{"formula": "dibarium silicide (Ba2Si)", "sg": "No. 62", "case": "(001) facet, 10.0 Å thick film", "xc": "HSE12s", "ionisation energy [eV]": 2.05}
{"formula": "RbCl2F(110) surface", "sg": "No. 123", "case": "16.8 Å thick film", "xc": "WC", "ionisation energy [eV]": 5.83}
{"formula": "NaN3", "sg": "R-3m", "case": "(11-20) surface, 10.9 Å film", "xc": "DFT-HSE06", "ionisation energy [eV]": 6.15}
{"formula": "AlGa2As3(010) surface", "sg": "No. 9", "case": "6.9 Å thick film", "xc": "DFT-r2SCAN", "ionisation energy [eV]": 5.36}
{"formula": "HgK2Te2(010) surface", "sg": "No. 12", "case": "10.6 Å thick film", "xc": "DFT-PBEsol", "ionisation energy [eV]": 4.66}
{"formula": "GaSn2CuO4(100) surface", "sg": "No. 12", "case": "5.6 Å thick film", "xc": "DFT-HSE06", "ionisation energy [eV]": 5.26}
{"formula": "SbSeCl", "sg": "No. 156", "case": "isolated sheet, 1L", "xc": "r2SCAN+D3(BJ)", "remark": "doubtful", "ionisation energy [eV]": 6.00}
{"formula": "Ge8S3Se3Te2", "sg": "No. 8", "case": "isolated sheet, 1L", "xc": "DFT (LDA)", "remark": "doubtful", "ionisation energy [eV]": 4.90}
{"formula": "HNiOCl(11-20) surface", "sg": "No. 186", "case": "8.3 Å thick film", "xc": "DFT-r2SCAN", "ionisation energy [eV]": 6.73}
{"formula": "Sn4ZrS10", "sg": "No. 12", "case": "isolated sheet, thickness of 2 layers", "xc": "rVV10", "ionisation energy [eV]": 6.77}
{"formula": "ScNaS2(11-20) surface", "sg": "No. 166", "case": "7.4 Å thick film", "xc": "DFT-PBEsol", "ionisation energy [eV]": 5.22}
{"formula": "Ga2BAs3(100) surface", "sg": "No. 119", "case": "3.8 Å thick film", "xc": "DFT-r2SCAN", "ionisation energy [eV]": 5.05}
{"formula": "TiNaCs2F6(110) surface", "sg": "No. 225", "case": "6.2 Å thick film", "xc": "DFT-HSE06", "ionisation energy [eV]": 4.04}
{"formula": "Pt2SnO6", "sg": "No. 12", "case": "isolated sheet, 1L", "xc": "mTASK", "ionisation energy [eV]": 7.01}
{"formula": "BaO3(010) surface", "sg": "No. 41", "case": "3.6 Å thick film", "xc": "DFT-r2SCAN", "ionisation energy [eV]": 4.62}
{"formula": "CaSr5O6(010) surface", "sg": "No. 12", "case": "10.8 Å thick film", "xc": "DFT-r2SCAN", "ionisation energy [eV]": 3.15}
{"formula": "Zn3MgS4(010) surface", "sg": "No. 8", "case": "9.6 Å thick film", "xc": "DFT-HSE06", "ionisation energy [eV]": 6.88}
{"formula": "AsP", "case": "germanium replacing arsenic (Ge_As) in a sheet, 12.5% Ge doping", "xc": "SOGGA", "ionisation energy [eV]": 5.23}
{"formula": "BeLiAs(11-20) surface", "sg": "No. 186", "case": "7.7 Å thick film", "xc": "HISS", "ionisation energy [eV]": 4.49}
{"formula": "VTaO5(100) surface", "sg": "No. 85", "case": "6.8 Å thick film", "xc": "DFT-r2SCAN", "ionisation energy [eV]": 7.84}
{"formula": "sodium peroxide (NaO)", "sg": "No. 71", "case": "(100) facet, 12.5 Å thick film", "xc": "r2SCAN+D4", "ionisation energy [eV]": 3.22}
{"formula": "Ag2MgGeTe4(100) surface", "sg": "No. 121", "case": "15.8 Å thick film", "xc": "WC", "ionisation energy [eV]": 5.46}
{"formula": "Ga2InSb3(110) surface", "sg": "No. 36", "case": "4.3 Å thick film", "xc": "HISS+SOC", "ionisation energy [eV]": 5.59}
{"formula": "Al3InPAs3(11-20) surface", "sg": "No. 156", "case": "6.1 Å thick film", "xc": "DFT-r2SCAN", "ionisation energy [eV]": 5.65}
{"formula": "CaZnAsH", "sg": "R-3m", "case": "(11-20) surface, 10.2 Å film", "xc": "HISS", "ionisation energy [eV]": 4.76}
{"formula": "W2S3Te", "sg": "No. 12", "case": "isolated sheet, 1L", "xc": "r2SCAN+D3(BJ)", "remark": "doubtful", "ionisation energy [eV]": 6.00}
{"formula": "ZnCdMgTe3", "case": "thin (010)-oriented layer, ≈9-Å-thick layer, indices in the ordered crystal's lattice basis", "xc": "DFT-PBEsol", "ionisation energy [eV]": 5.46}
{"formula": "americium(III) chloride (AmCl3)", "sg": "No. 176", "case": "(0001) facet, 8.2 Å thick film", "xc": "LDA+U", "ionisation energy [eV]": 7.27}
{"formula": "CrClBr2", "sg": "No. 12", "case": "isolated sheet, 1L", "xc": "LAK", "ionisation energy [eV]": 7.24}
{"formula": "CaInBr3", "case": "(010) film, about 14 Å thick, with Li for the outermost In", "xc": "DFT-r2SCAN", "ionisation energy [eV]": 6.30}
{"formula": "Pb3S2I2(110) surface", "sg": "No. 12", "case": "12.3 Å thick film", "xc": "DFT-HSE06", "ionisation energy [eV]": 5.88}
{"formula": "HoSF(100) surface", "sg": "No. 129", "case": "3.7 Å thick film", "xc": "HSE12s", "ionisation energy [eV]": 7.11}